DFT results

amorphous In-Ga-Zn oxide (In:Ga:Zn = 1:3:6), Ga atom (with a share of the trapped electrons; neighbours O at 1.86, 1.88 and 1.90 Å; nearest metal Zn at 2.45 Å; 1.64 Å from the defect) at an O vacancy (charge 0; the missing O was bonded to 1 Ga and 3 Zn; nearest metals Zn at 1.5 Å, Ga at 1.6 Å, Zn at 2.0 Å, Zn at 2.7 Å and Zn at 3.5 Å); HSE06 on r2SCAN geometries (remark: such values missed their lab check; a learned potential made the glass); nuclear quadrupole coupling constant C_Q of ⁷¹Ga 15.0 MHz; quadrupole asymmetry parameter η 0.34
amorphous In-Ga-Zn oxide (In:Ga:Zn = 3:2:1), Ga atom (bonded to 4 O; 3.67 Å from the defect) at an O vacancy holding one H (charge -1; as H on metal; the missing O was bonded to 1 In, 1 Ga and 1 Zn; nearest metals In at 1.9 Å, Ga at 2.0 Å, Zn at 2.4 Å, In at 2.5 Å and Ga at 3.0 Å); HSE06 on r2SCAN geometries (remark: such values missed their lab check; a learned potential made the glass; it may ionize in a larger cell; metals trap two of the electrons, and in HSE06 such forms are almost never as stable as charge +1; includes a lasting rearrangement of the glass); nuclear quadrupole coupling constant C_Q of ⁷¹Ga -16.6 MHz
non-crystalline In-Ga oxide of metal composition In:Ga = 1:5, Ga atom (bonded to 5 O; 3.57 Å from the defect) at an O vacancy with one H 2.8 Å away (charge -1; as H on metal; the missing O was bonded to 3 Ga; the metals nearest to the vacant site are Ga at 1.5 Å, Ga at 1.7 Å, Ga at 2.2 Å, Ga at 3.2 Å and Ga at 3.3 Å); HSE06 on r2SCAN geometries (remark: such values missed their lab check; a learned potential made the glass; metals trap two of the electrons, and in HSE06 such forms are almost never as stable as charge +1); nuclear quadrupole coupling constant C_Q of ⁷¹Ga -21.9 MHz
amorphous In-Ga oxide (In:Ga = 2:1), Ga atom (bonded to 5 O at 1.85 to 2.13 Å), defect-free, quenched sample 4; LAK on r2SCAN geometries (remark: such values missed their lab check; a learned potential made the glass); nuclear quadrupole coupling constant C_Q of ⁷¹Ga -13.5 MHz